DFT results

Calculations on In6P2As3Sb in Cm with PBE yield a calculated band gap E$_{g}$ of 0.0 eV.

With PBEsol, we obtain for a CeCuSb$_{2}$(100) slab in P4/nmm (slab thickness = 8.7 Å) a γ$_{surf}$ of 1.0 J/m^2.